First-principles data

Compound  Space group  System  Functional  Remark  Result
NiIn2Te4  R-3m  -  r2SCAN+rVV10  -  stabilisation of the most favourable collinear or non-collinear magnetic structure with respect to FM 99 meV per magnetic atom
Be4P2S  P42/nmc  -  diffusion Monte Carlo on cohesion (with LDA's fixed nodes, against r2SCAN+rVV10)  -  DMC correction to the cohesive energy -0.37 eV atom⁻¹
L10 NiPt  P4/mmm  (110) surface  DFT-r2SCAN  -  surface formation energy 1.60 J m⁻²
TiW2O6  Cmmm  -  r2SCAN+U  -  max. atomic moment 0.85 μB; J_s 0.00 T
Rh3PtAl4  P4/mmm  -  DFT-r2SCAN  -  incompressibility 212 GPa
CaMnHf2Se6  R-3m  -  DFT-r2SCAN  the magnetic order is undecided  net magnetization 0.00 Bohr magnetons per atom
KBa2SrCrTiRu2O12  Cmme  -  r2SCAN+U  -  ΔH_f -2.36 eV atom⁻¹
Pt3Zn5Sn2  P4/mmm  -  DFT-r2SCAN  -  net magnetization 0.00 Bohr magnetons per atom
Mn4Fe6O15  C2/c  -  r2SCAN+U  -  net magnetization 0.00 Bohr magnetons per atom
CoNi4Be5  R-3m  double counting: fixed, bands: r2scan, kelvin: 600  r2SCAN+DMFT at 600 K with a fixed double counting, paramagnetic  -  band gap of the paramagnetic state from DMFT 0.0 eV; DMFT quasiparticle mass enhancement m*/m_b 1.22; coefficient of the T-linear electronic heat capacity per formula unit in DMFT 5.2 mJ/(mol K²); maximum persistent local magnetic moment along one axis in the paramagnetic state (DMFT) 0.06 μB; max. local √⟨m_z²⟩ (DMFT) 1.24 μB
Sr6Ge  P-3m1  -  DFT-r2SCAN  -  max. atomic moment 0.47 μB; J_s 0.00 T; unsigned degree of spin polarisation at E_F 0.00 %; energetic preference for ferromagnetism over the lowest-lying alternative ordering -12 meV per magnetic atom
Y4Ge  P-1  -  DFT-r2SCAN  -  ΔH_f -0.44 eV atom⁻¹
ordered Hf0.5Ti0.5CrGe  P-62m  (0001) surface  DFT-r2SCAN  -  surface formation energy 1.97 J m⁻²
Th3Ga2S2  R-3m  -  DFT-r2SCAN  -  crystal density 9.25 g/cc; E_compound − E_competing phases 31 meV per atom; energy of cohesion 5.65 eV atom⁻¹; Fermi-level density of states 0.54 per eV per atom
YAgTa2Te6  P-1  -  r2SCAN+rVV10  -  net magnetization 0.00 Bohr magnetons per atom
CaMnZnP2  P3m1  -  DFT-r2SCAN  -  stabilisation energy of spiral magnetic order with respect to the lowest-energy collinear order 17.3 meV per magnetic atom; magnitude of the spin-spiral wave vector q 596 ° per nm; modulation period of the spiral spin structure 6 Å; canting angle from collinear alignment of the spin spiral's closest spins that rotate relative to each other 60 degrees
Zr2TiO6  P-62m  -  DFT-r2SCAN  -  shear modulus 124 GPa; modulus of elasticity in tension 326 GPa
chromium(III) nitride  P63/mmc  -  DFT-HSE06  -  calculated minimum vertical gap between the valence and conduction bands 2.46 eV
ScW2Ge  P-1  -  DFT-r2SCAN  -  crystal density 11.51 g/cc; E_compound − E_competing phases 52 meV per atom; energy of cohesion 6.36 eV atom⁻¹; Fermi-level density of states 0.44 per eV per atom
SnGeTe2  Pm  -  r2SCAN+rVV10  -  crystal density 6.15 g/cc; E_compound − E_competing phases 34 meV per atom; energy of cohesion 3.28 eV atom⁻¹
Cu3GeO5  P2/m  -  DFT-r2SCAN  -  mean atomic volume 10.3 Å3/atom
CdSn2As  P-3m1  -  r2SCAN+rVV10  -  mean atomic volume 30.4 Å3/atom
InW6O6  P-31m  -  DFT-r2SCAN  -  calculated bandgap 0.00 eV
SrFeSi2O6  P-1  -  r2SCAN+U  -  net magnetization 0.00 Bohr magnetons per atom